Simulation summary

r²SCAN with semicore states gives an O atom (bonded to 1 In, 2 Ga and 1 Zn at 1.86 to 2.27 Å) in a-InGaZnO₄ (melt-quench model no. 6, without defects) (remark: such values missed their lab check; a learned potential made the glass) a NQCC C_Q for ¹⁷O of -2.37 MHz.

LAK on r²SCAN geometries predicts that an O atom (of a hydroxyl; neighbours Ga at 1.92 Å (which has 5 O), Ga at 1.99 Å (6 O); H at 0.972 Å; 0.97 Å from the defect) at interstitial H (charge -1; as a hydroxyl; nearest metals Ga at 2.3 Å, Ga at 2.5 Å, Ga at 2.6 Å, Ga at 2.9 Å and Ga at 3.2 Å) in amorphous Ga2O3 (remark: such values missed their lab check; a learned potential made the glass; metals trap two of the electrons, and in HSE06 such forms are almost never as stable as charge +1; includes a lasting rearrangement of the glass) has a NQCC C_Q for ¹⁷O of -7.08 MHz and a quadrupolar asymmetry of 0.45.

r²SCAN predicts that an O atom (bonded to 1 In, 2 Ga and 1 Zn at 1.91 to 2.14 Å) in amorphous oxide with a metal composition of In:Ga:Zn = 1:2:1 (melt-quench model no. 4, without defects) (remark: such values missed their lab check; a learned potential made the glass) has a NQCC C_Q for ¹⁷O of -2.71 MHz and a quadrupolar asymmetry of 0.43.

HSE06 on r²SCAN geometries gives an O atom (bonded to 2 In and 1 Ga; 2.61 Å from the defect) at interstitial H (charge +1; as a hydroxyl; nearest metals Ga at 2.3 Å, Ga at 2.5 Å, In at 2.7 Å, In at 3.1 Å and In at 3.3 Å) in a-In-Ga-O (cation ratio In:Ga = 2:1) (remark: such values missed their lab check; a learned potential made the glass; includes a lasting rearrangement of the glass) a NQCC C_Q for ¹⁷O of 3.80 MHz.

r²SCAN predicts that an O atom (bonded to 2 In and 1 Ga; 3.78 Å from the defect) at interstitial H (charge -1; as H on metal; nearest metals In at 1.8 Å, Ga at 2.2 Å, Zn at 2.3 Å, In at 3.1 Å and In at 3.3 Å) in amorphous oxide with a metal composition of In:Ga:Zn = 3:1:2 (remark: such values missed their lab check; a learned potential made the glass; usually not the lowest form at this charge) has a NQCC C_Q for ¹⁷O of 4.65 MHz and a quadrupolar asymmetry of 0.35.

r²SCAN predicts that an O atom (bonded to 4 In; 3.38 Å from the defect) at interstitial H (charge +1; as a hydroxyl; nearest metals In at 2.5 Å, In at 2.6 Å, In at 2.7 Å, In at 2.8 Å and In at 3.0 Å) in a-In₂O₃ (remark: such values missed their lab check; a learned potential made the glass) has a NQCC C_Q for ¹⁷O of -3.38 MHz and a quadrupolar asymmetry of 0.45.

r²SCAN gives an O atom (bonded to 3 In and 1 Ga; to 2 In and 1 Ga without the defect; 3.50 Å from the defect) at an O vacancy holding two H (charge 0; as two H on metals; the missing O was bonded to 2 In, 1 Ga and 1 Zn; nearest metals Ga at 2.2 Å, Zn at 2.2 Å, In at 2.2 Å, In at 2.3 Å and In at 3.6 Å) in amorphous oxide with a metal composition of In:Ga:Zn = 10:1:1 (remark: such values missed their lab check; a learned potential made the glass) a NQCC C_Q for ¹⁷O of 3.33 MHz and a quadrupolar asymmetry of 0.66.

LAK on r²SCAN geometries predicts that an O atom (bonded to 1 In and 3 Zn; 2.84 Å from the defect) at an O vacancy (charge 0; the missing O was bonded to 1 In and 3 Zn; nearest metals In at 1.5 Å, Zn at 1.8 Å, Zn at 1.9 Å, Zn at 2.6 Å and Zn at 3.0 Å) in amorphous oxide with a metal composition of In:Ga:Zn = 5:1:6 (remark: such values missed their lab check; a learned potential made the glass) has a NQCC C_Q for ¹⁷O of 1.09 MHz.